Simulation summary

Q: What does r2SCAN+rVV10 give for Y7As3Se6 (space group C2/m, No. 12)?
A: The magnetization M is 0.00 μB per atom.

Q: What does r2SCANh give for HgIn2Se4 (space group Fd-3m, No. 227)?
A: The magnetization M is 0.00 μB per atom.

Q: What does r²SCAN give for Ta3Al2C2 (space group R-3m)?
A: The magnetization M is 0.00 μB per atom.

Task: estimate the r²SCAN result for Ag4CdO5 (space group I4/m, No. 87).
Answer: magnetization M 0.00 μB per atom

Task: estimate the r²SCAN result for Li15Ni2Co15C64O64 (space group R3m, No. 160).
Answer: magnetization M 0.00 μB per atom

Q: What does r²SCAN give for Ca2ScO3 (space group I4/mmm, No. 139)?
A: The magnetization M is 0.00 μB per atom.

Task: estimate the r²SCAN result for TaAsO4 (space group Cc, No. 9).
Answer: magnetization M 0.00 μB per atom

Q: What does r²SCAN give for TiVZnC (space group P6_3mc, No. 186) (remark: the magnetic order is undecided)?
A: The magnetization M is 0.06 μB per atom.

Task: estimate the HSE result for lizardite-1T (Mg3Si2O5(OH)4).
Answer: magnetization M 0.00 μB per atom

Q: What does r2SCAN+rVV10 give for PbGa2S4 (space group Fddd, No. 70)?
A: The magnetization M is 0.00 μB per atom.

Task: estimate the optB86b-vdW result for Si2S3 (space group R-3).
Answer: magnetization M 0.00 μB per atom

Task: estimate the r²SCAN result for CaZrO3 (space group R3c, No. 161).
Answer: magnetization M 0.00 μB per atom